Simulation summary

[r2SCAN+rVV10] Y6SbAs3Se2 (C2/m): average QTAIM charge of Y = 1.77 e, average QTAIM charge of Sb = -1.77 e, average QTAIM charge of As = -1.94 e, average QTAIM charge of Se = -1.52 e
[r²SCAN] CaAu2Sb (Fm-3m): plasma frequency = 6.52 eV, root mean square (RMS) electron velocity on the Fermi surface = 8.70 ×10⁵ m/s, product of resistivity and mean free path = 11.0 ×10⁻¹⁶ Ω m²
[r²SCAN] Ni8Si2Sb (C2/m): electric field gradient (EFG) Vzz at silicon nuclei = -2.72 ×10²¹ V/m², (Vxx − Vyy)/Vzz at the Si site = 0.50, electric field gradient (EFG) Vzz at antimony nuclei = 17.2 ×10²¹ V/m², (Vxx − Vyy)/Vzz at the Sb site = 0.42, Sb quadrupolar coupling magnitude = 226 MHz, frequency of the uppermost Sb NQR line = 65.5 MHz
[r2SCAN+rVV10] CsCe2AgSe4 (Cmcm): formation enthalpy = -1.75 eV atom⁻¹